CrMnNaCl6 (#163) by r²SCAN+U → nearest neighbours (Cr–Cl) 2.37 Å, nearest neighbours (Mn–Cl) 2.54 Å, nearest neighbours (Na–Cl) 2.83 Å
K3PaV2Se6 (C2/m) by r²SCAN+rVV10 → nearest neighbours (V–Se) 2.68 Å, nearest neighbours (Pa–Se) 2.79 Å, nearest neighbours (K–Se) 3.18 Å
AgMnI3O9 (#2) by r²SCAN+rVV10 → nearest neighbours (I–O) 1.81 Å, nearest neighbours (Mn–O) 2.06 Å, nearest neighbours (Ag–O) 2.26 Å
Pt2CrNb (#123) by r2SCAN meta-GGA → nearest neighbours (Nb–Cr) 2.76 Å, nearest neighbours (Pt–Pt) 2.76 Å
Al10Si2O19 (#36) by r2SCAN meta-GGA → nearest neighbours (Si–O) 1.60 Å, nearest neighbours (Al–O) 1.69 Å
ZrBaSb2 (#166) by r²SCAN+rVV10 → nearest neighbours (Zr–Sb) 2.97 Å, nearest neighbours (Ba–Sb) 3.43 Å
Ti5RuZn4 (P4/mmm) by r2SCAN meta-GGA → nearest neighbours (Ti–Ru) 2.66 Å, nearest neighbours (Ti–Zn) 2.70 Å
CaNa2Ge6O14 (#5) by r2SCAN meta-GGA → nearest neighbours (Ge–O) 1.68 Å, nearest neighbours (Ca–O) 2.41 Å, nearest neighbours (Na–O) 2.42 Å
LaPu2O6 (Cm) by r²SCAN+U → nearest neighbours (Pu–O) 2.11 Å, nearest neighbours (La–O) 2.41 Å
Pt4CaB (#191) by r2SCAN meta-GGA → nearest neighbours (Pt–B) 2.17 Å, nearest neighbours (Pt–Pt) 2.73 Å, nearest neighbours (Ca–Pt) 3.11 Å
Fe2TlCl6 (#5) by r²SCAN+U+rVV10 → nearest neighbours (Fe–Cl) 2.17 Å, nearest neighbours (Tl–Cl) 3.04 Å
C10H13Cl3N4Ni (Cc) by r²SCAN+rVV10 → nearest neighbours (N–H) 1.01 Å, nearest neighbours (C–H) 1.08 Å, nearest neighbours (C–N) 1.33 Å, nearest neighbours (Ni–N) 1.98 Å, nearest neighbours (H–Cl) 2.17 Å, nearest neighbours (Ni–Cl) 2.25 Å
Ir5RuW2 (#38) by r2SCAN meta-GGA → nearest neighbours (Ir–Ir) 2.70 Å, nearest neighbours (Ru–Ir) 2.70 Å, nearest neighbours (W–Ru) 2.70 Å, nearest neighbours (W–Ir) 2.71 Å
Ti6WAl3 (P21/m) by r2SCAN meta-GGA → nearest neighbours (Ti–W) 2.65 Å, nearest neighbours (Ti–Al) 2.70 Å, nearest neighbours (Ti–Ti) 2.80 Å
ordered RuGe0.5Si0.5 (#123) by r2SCAN meta-GGA → nearest neighbours (Ru–Ge) 2.57 Å, nearest neighbours (Ru–Si) 2.57 Å
Os2ThB2 (#70) by r2SCAN meta-GGA → nearest neighbours (Os–B) 2.09 Å, nearest neighbours (Th–B) 2.87 Å
Bi3Ba5Cl (#140) by r²SCAN+rVV10 → nearest neighbours (Ba–Cl) 2.97 Å, nearest neighbours (Ba–Bi) 3.41 Å
Ga4Mg2Sr (#71) by r2SCAN meta-GGA → nearest neighbours (Ga–Ga) 2.49 Å, nearest neighbours (Mg–Ga) 2.72 Å, nearest neighbours (Sr–Ga) 3.30 Å
filled skutterudite Os4YP12 by r2SCAN meta-GGA → nearest neighbours (P–P) 2.30 Å, nearest neighbours (Os–P) 2.36 Å, nearest neighbours (Y–P) 3.10 Å
SiSb (#12) by r²SCAN+rVV10 → nearest neighbours (Si–Si) 2.33 Å, nearest neighbours (Si–Sb) 2.59 Å
Pd6HfY (#123) by r2SCAN meta-GGA → nearest neighbours (Hf–Pd) 2.79 Å, nearest neighbours (Pd–Pd) 2.79 Å, nearest neighbours (Y–Pd) 2.85 Å
Sr4Rh2ZrO9 (P321) by r2SCAN meta-GGA → nearest neighbours (Rh–O) 2.03 Å, nearest neighbours (Zr–O) 2.10 Å, nearest neighbours (Sr–O) 2.41 Å
Al2Ag5Ca (#71) by r2SCAN meta-GGA → nearest neighbours (Ag–Al) 2.57 Å, nearest neighbours (Ca–Al) 3.25 Å
LaMgGeH (P4/nmm) by r2SCAN meta-GGA → nearest neighbours (La–H) 2.46 Å, nearest neighbours (Mg–Ge) 2.76 Å